First-principles data

Formula & Space group & Case & Functional & Result \\
\hline
TaRuN2 & P3m1 & - & PET-MAD-S 1.6 (machine-learned potential) & volume 12.5 Å³/atom \\
tetragonal AuTlTe2 & I-4m2, #119 & under biaxial strain of -0.75% in the (001) plane & PBEsol & lowest optical phonon at the zone centre (negative if imaginary) 40.62 cm⁻¹ \\